hexagonal InS in P-6m2, No. 187 (with the lattice vectors of InSe) was studied in PET-OMat-S+D3(BJ) (machine-learned potential), where its K0 equals 14 GPa.
trigonal In₄TeSe₂S in P3m1, No. 156 was studied in PBE+D3(BJ), where its K0 equals 27 GPa.
In experiments on unstrained TiN (rock-salt, Fm-3m), the bulk modulus is 318 GPa. cubic TiN in Fm-3m, No. 225 (with the lattice vectors of ZrN) was studied in GGA-PBEsol, where its K0 equals 88 GPa.
Within SevenNet-0 (machine-learned potential), EuCaBi in I4/mmm is found to have a K0 of 25 GPa.
Within DFT-LDA, CuAu-ordered Ga2AsSb in P-4m2 (on the lattice of Al2AsSb) is found to have a K0 of 60 GPa.
TcO3 in Pm-3m was studied in DFT-LDA, where its K0 equals 247 GPa.
rhombohedral Ge₇Sn₅ in R3, No. 146 was studied in PET-OMat-S (machine-learned potential), where its K0 equals 47 GPa.
In the lab, LaAs (Fm-3m) shows a bulk modulus of 92 GPa. rocksalt LaAs in Fm-3m, No. 225 was studied in SevenNet-0 (machine-learned potential), where its K0 equals 63 GPa.
Within PET-OMat-S (machine-learned potential), monoclinic NiCuIn₂ in C2/m, No. 12 is found to have a K0 of 87 GPa.
monoclinic PdCdP₄ in Pc, No. 7 was studied in PET-MAD-S 1.6 (machine-learned potential), where its K0 equals 76 GPa.
Within GGA-PBEsol, tetragonal BaSnTi₂O₆ in P4/mmm, No. 123 is found to have a K0 of 185 GPa.
When CdTe (F-43m) is measured, the bulk modulus is 42.1 GPa. wurtzite CdTe was studied in SevenNet-0+D3(BJ) (machine-learned potential), where its K0 equals 40 GPa.